The ruthenium interstitial in zinc-blende GaSb (at the chemical potential limit most favorable to the defect) was studied in r²SCAN+rVV10 with HSE06 band edges, where its energy of defect formation with the Fermi level at the gap centre equals 3.52 eV.
Within r²SCAN+rVV10 with HSE06 band edges, tellurium on the bromine site in Ta3SBr7 (space group Cm, monoclinic) (Wyckoff 2a (0.44, 0, 0.27), at the chemical potential limit that most favors the defect) is found to have an energy of defect formation with the Fermi level at the gap centre of 0.56 eV.
Fluorine on the oxygen site in PoO2 (space group Fm-3m, cubic) (at the chemical potential limit most favorable to the defect) was studied in r²SCAN with HSE06 band edges, where its energy of defect formation with the Fermi level at the gap centre equals -0.55 eV.
Cobalt on the gallium site in ordered AgGa0.5Al0.5O2 (space group P-3m1, trigonal) (in equilibrium with the host's decomposition products) was studied in r²SCAN with HSE06 band edges (remark: further charges may be stable), where its energy of defect formation with the Fermi level at the gap centre equals -0.07 eV.
Indium on the bismuth site in InBiS3 (space group Pnma, orthorhombic) (at the chemical potential limit most favorable to the defect) was studied in r²SCAN+rVV10 with HSE06 band edges (remark: further charges may be stable), where its energy of defect formation with the Fermi level at the gap centre equals 0.64 eV.
Within r²SCAN with HSE06 band edges, chlorine on the oxygen site in K2PbS2O8 (space group R-3m, rhombohedral) (6c position, (x, y, z) = (0, 0, 0.33), growth chemical potentials minimizing the defect's E_form) (remark: further charges may be stable) is found to have an energy of defect formation with the Fermi level at the gap centre of 2.04 eV.
Within r²SCAN with HSE06 band edges, antimony on the tin site in SnSr2 (space group Pnma, orthorhombic) (at the chemical potential limit most favorable to the defect) is found to have an energy of defect formation with the Fermi level at the gap centre of -0.09 eV.
Within r²SCAN with HSE06 band edges, nitrogen on the oxygen site in CaAs2O6 (space group P-31m, trigonal) (at the chemical potential limit most favorable to the defect) is found to have an energy of defect formation with the Fermi level at the gap centre of 3.80 eV.
Within r²SCAN with HSE06 band edges, gallium on the yttrium site in GaY3S6 (space group Cmc21, orthorhombic) (8b (0.18 0.4 0.09), allowed μi giving the lowest defect E_form) is found to have an energy of defect formation with the Fermi level at the gap centre of 1.16 eV.
Silicon on the gallium site in ordered In0.5Ga1.5O3 (space group P-1, triclinic) (2i, frac. coords. 0.11 0.17 0.71, growth conditions minimizing the defect's E_form) was studied in r²SCAN with HSE06 band edges, where its energy of defect formation with the Fermi level at the gap centre equals -1.15 eV.
Sulfur on the oxygen site in alpha-TeO2 (space group P41212, tetragonal) (at the chemical potential limit most favorable to the defect) was studied in r²SCAN with HSE06 band edges (remark: further charges may be stable), where its energy of defect formation with the Fermi level at the gap centre equals 2.21 eV.
Within r²SCAN with HSE06 band edges, oxygen on the tellurium site in La2O2Te (space group I4/mmm, tetragonal) (at the chemical potential limit most favorable to the defect) is found to have an energy of defect formation with the Fermi level at the gap centre of 1.82 eV.
A lanthanum self-interstitial in BiLaO4 (space group C2/c, monoclinic) (in equilibrium with the host's decomposition products) was studied in r²SCAN with HSE06 band edges (remark: further charges may be stable), where its energy of defect formation with the Fermi level at the gap centre equals 3.08 eV.
Within r²SCAN with HSE06 band edges, Mg on In's site in In3PO4 (space group P63) (in the growth that favours it most) is found to have an energy of defect formation with the Fermi level at the gap centre of 1.92 eV.
Within r²SCAN with HSE06 band edges, Ni on Zr's site in Zr3SiO8 (space group I-42m) (site 4d at 0 0.5 0.25, in the growth that favours it most) is found to have an energy of defect formation with the Fermi level at the gap centre of 0.52 eV.
Within r²SCAN+rVV10 with HSE06 band edges, O on Se's site in AgScP2Se6 (space group P-31c) (in the growth that favours it most) is found to have an energy of defect formation with the Fermi level at the gap centre of 0.74 eV.